{"compound": "AlOs2W", "space_group": "Fm-3m, No. 225", "system": "Ge dopant on an Al site, 1 in 8", "method": "DFT (PBE)", "substitution energy [eV]": 1.79}
{"compound": "AlGaO3", "space_group": "R-3, No. 148", "system": "Co dopant on a Ga site, 1 in 8", "method": "DFT (PBE)", "remark": "doubtful: it includes the strain energy of another functional's geometry", "substitution energy [eV]": 2.96}
{"compound": "NbMoS2Se2", "space_group": "P-6m2", "system": "Sb substituting for Nb, 1 in 4", "method": "MACE-MPA-0 (machine-learned potential)", "remark": "doubtful: it includes the strain energy of another functional's geometry", "substitution energy [eV]": 4.01}
{"compound": "AlMg", "space_group": "R-3m, No. 166", "system": "Sn dopant on an Al site, 1 in 16", "method": "DFT (r2SCAN)", "remark": "doubtful: it includes the strain energy of another functional's geometry", "substitution energy [eV]": -0.15}
{"compound": "W4S7Se", "space_group": "Cm, No. 8", "system": "Cl dopant on a S site (site 4 of 7), 1 in 14", "method": "DFT (LDA)", "remark": "doubtful: it includes the strain energy of another functional's geometry", "substitution energy [eV]": 1.43}
{"compound": "Sc3InAlN5", "space_group": "R3m", "system": "Co substituting for Al, 1 in 4", "method": "DFT (LDA)", "substitution energy [eV]": 2.80}
{"compound": "Fe2BiScO6", "space_group": "R3, No. 146", "system": "Ni dopant on a Fe site (3-fold site), 1 in 8", "method": "DFT (PBEsol)", "remark": "doubtful: it includes the strain energy of another functional's geometry", "substitution energy [eV]": 1.70}
{"compound": "iridium disulphide (IrS2)", "space_group": "Pnma, No. 62", "system": "P dopant on a S site (site 4 of 4), 1 in 32", "method": "SevenNet-0+D3(BJ) (machine-learned potential)", "substitution energy [eV]": -0.19}
{"compound": "Ag4SrSb2", "space_group": "R-3m, No. 166", "system": "Se dopant on a Sb site, 1 in 8", "method": "DFT (PBEsol)", "substitution energy [eV]": -0.35}
{"compound": "B1 zinc monoxide", "system": "N dopant on an O site, 1 in 16", "method": "SevenNet-0 (machine-learned potential)", "substitution energy [eV]": 3.89}
{"compound": "ZrHfS4", "space_group": "P2/m, No. 10", "system": "Bi dopant on a Hf site, 1 in 4", "method": "PBE+D3(BJ)", "substitution energy [eV]": 4.82}
{"compound": "PdPtTe2Se2", "space_group": "Pm, No. 6", "system": "P dopant on a Te site (next to 2 Pd and 1 Pt), 1 in 8", "method": "DFT (r2SCAN)", "substitution energy [eV]": 0.47}
{"compound": "Zn4CdSSe4", "space_group": "Cm, No. 8", "system": "Sb dopant on a Zn site (site 1 of 4), 1 in 12", "method": "PET-OMat-S (machine-learned potential)", "substitution energy [eV]": 2.32}
{"compound": "zinc-blende SnGe", "system": "Ga dopant on a Sn site, 1 in 16", "method": "DFT (LDA)", "remark": "doubtful: it includes the strain energy of another functional's geometry", "substitution energy [eV]": -0.05}
{"compound": "SiGe5N8", "space_group": "Cc, No. 9", "system": "O dopant on a N site (site 6 of 8), 1 in 16", "method": "MACE-MPA-0 (machine-learned potential)", "substitution energy [eV]": -2.10}
{"compound": "In6PAs3Sb2", "space_group": "P3m1, No. 156", "system": "Sn dopant on an In site (site 1 of 6), 1 in 18", "method": "DFT (r2SCAN)", "remark": "doubtful: it includes the strain energy of another functional's geometry", "substitution energy [eV]": 0.85}
{"compound": "Al4TeSe2S", "space_group": "P3m1, No. 156", "system": "Br dopant on a Se site (site 2 of 2), 1 in 8", "method": "SevenNet-l3i5+D3(BJ) (machine-learned potential)", "substitution energy [eV]": -0.05}
{"compound": "TaTiSi4", "space_group": "C2, No. 5", "system": "Ge dopant on a Si site (site 1 of 4), 1 in 20", "method": "DFT (r2SCAN)", "substitution energy [eV]": 0.47}
{"compound": "BaTiO3", "space_group": "Amm2", "system": "Sr substituting for Ba, 1 in 8", "method": "DFT (LDA)", "substitution energy [eV]": -0.12}
{"compound": "2H-stannic sulfide", "space_group": "P-3m1, No. 164", "system": "N dopant on a S site, under +1.6% of biaxial strain in the (0001) plane, 1 in 18", "method": "PBE+D3(BJ)", "substitution energy [eV]": 3.09}
{"compound": "TiNbBa2O6", "space_group": "P4/mmm, No. 123", "system": "Sb dopant on a Ti site, 1 in 4", "method": "rSCAN", "remark": "doubtful: it includes the strain energy of another functional's geometry", "substitution energy [eV]": 6.71}
{"compound": "ZnTa2S4", "space_group": "P-3m1, No. 164", "system": "Ni dopant on a Zn site, 1 in 4", "method": "MS2", "remark": "doubtful: it includes the strain energy of another functional's geometry", "substitution energy [eV]": -0.43}
{"compound": "GeSi2N4", "space_group": "Pm, No. 6", "system": "O dopant on a N site (site 3 of 8), 1 in 16", "method": "DFT (PBEsol)", "substitution energy [eV]": 0.04}
{"compound": "In2Al3YN6", "space_group": "P3m1, No. 156", "system": "O dopant on a N site (site 1 of 6), 1 in 24", "method": "DFT (PBEsol)", "substitution energy [eV]": -2.56}
{"compound": "Al3GaO6", "space_group": "R3, No. 146", "system": "Sn dopant on a Ga site, 1 in 4", "method": "AM05", "remark": "doubtful: it includes the strain energy of another functional's geometry", "substitution energy [eV]": 3.33}
{"compound": "fluorite-type In2Pt", "system": "Ir dopant on a Pt site, 1 in 8", "method": "DFT (PBE)", "remark": "doubtful: it includes the strain energy of another functional's geometry", "substitution energy [eV]": 1.05}
{"compound": "Al5Nb", "space_group": "C2/c, No. 15", "system": "Zn dopant on an Al site (next to 10 Al and 2 Nb), 1 in 30", "method": "PET-OMAD-S (machine-learned potential)", "substitution energy [eV]": 0.26}
{"compound": "Ga4InN5", "space_group": "I-4, No. 82", "system": "Se dopant on a N site (next to 4 Ga), 1 in 15", "method": "SevenNet-l3i5+D3(BJ) (machine-learned potential)", "substitution energy [eV]": 1.42}
{"compound": "4H-zinc monosulfide", "system": "Ga dopant on a Zn site (site 1 of 2), 1 in 16", "method": "PET-OMat-S (machine-learned potential)", "substitution energy [eV]": 1.05}
{"compound": "Ga2AlAs3", "space_group": "Imm2", "system": "Te substituting for As (next to 1 Al and 3 Ga), under +0.75% of biaxial strain in the (001) plane, 1 in 15", "method": "DFT (PBEsol)", "substitution energy [eV]": 0.98}
{"compound": "WNbS4", "system": "vanadium dopant on a Nb site in a sheet, 1 in 6", "method": "DFT (PBE)", "remark": "doubtful: it includes the strain energy of another functional's geometry", "substitution energy [eV]": 0.65}
{"compound": "Ga3PAs2", "space_group": "Cm, No. 8", "system": "N dopant on a P site, 1 in 6", "method": "PET-OMat-S (machine-learned potential)", "substitution energy [eV]": 1.11}